Calculations on cubic Ba8HfSn7O24 in Pm-3m with DFT (r2SCAN) yield an electron DOS mass of 0.26 m₀, a lightest principal electron mass of 0.27 m₀, a heaviest principal electron mass of 0.27 m₀, an energy of the next band above the CBM at the same k-point, relative to the CBM of 2.90 eV, a hole DOS mass of 6.48 m₀ and a smallest principal effective mass of holes of 2.02 m₀.